DFT results

- Ca$_{3}$CoIn$_{3}$Sn$_{2}$ (space group P$\bar{6}$2m): DFT-LDA density of states within about 0.4 eV of the Fermi level 0.534 states/eV per atom
- GaSF (space group R3m), nanosheet, 1-layer: HISS calculated smallest direct gap 5.338 eV
- Ti$_{2}$IrRh (space group Cmcm): HSE06 hybrid DFT density of states within about 0.2 eV of the Fermi level 0.203 states/eV per atom
- NaLi$_{2}$InF$_{6}$ (space group R3), neutral Li-on-Na antisite, 40-atom supercell, elemental reference states: AM05 (remark: doubtful: it includes the strain energy of another functional's geometry) formation energy -0.23 eV
- Ag$_{3}$NbS$_{4}$ (space group P$\bar{4}$3m), substitutional Cd impurity at the Ag site, substituted fraction x = 1/12: r2SCAN+D3(BJ)-ATM substitution energy 0.39 eV
- TaNb3Ni8Cu4 (space group Fmm2): r2SCAN meta-GGA density of states within about 0.4 eV of the Fermi level 0.581 states/eV per atom, energy of mixing from NbNi2Cu and TaNi2Cu in the Pmmn structure 0.058 meV/atom
- Ba2GeNAs (space group P21/m), neutral Ba vacancy (3-fold site), 40-atom cell, from the pure elements: LAK (remark: doubtful: it includes the strain energy of another functional's geometry) formation energy 3.38 eV
- MnAl$_{3}$ (space group P4$_{2}$/mnm): r2SCAN meta-GGA net magnetic moment 0.25 μB/atom
- H-phase Ti$_{2}$AlC, substitutional Cl impurity at the C site, substituted fraction x = 1/8: r2SCAN meta-GGA substitution energy 1.73 eV
- MgS2 (space group Pa-3), (001) surface, 12.1 Å film: TM (remark: doubtful: it includes the strain energy of another functional's geometry) surface energy 0.58 J/m2
- Ge$_{2}$SnCl$_{4}$F$_{4}$ (space group C2/m): r2SCAN+rVV10 mean distance from F to its nearest neighbour 1.932 Å, mean distance from Cl to its nearest neighbour 2.413 Å
- Pt3Ga (space group I4/mcm), (101) surface, 6.7 Å film: PET-OMat-S (machine-learned potential) surface energy 1.36 J/m2